## Ca2BiSb2 (Immm), (100) biaxial strain, ε = -1.2%
hybrid DFT (HSE06) results
theoretical bandgap: 0.00 eV